DFT results

| compound | case | theory | remark | segregation energy at the preferred site with respect to the substitutional position in bulk Cu (negative = exothermic) [eV] |
|---|---|---|---|---|
| Al at the Σ9 (111)/(-1-15)[1-10] ATGB of fcc Cu | one solute per 1.00 nm² of boundary area | DFT (r2SCAN) | this method missed its lab check | -0.16 |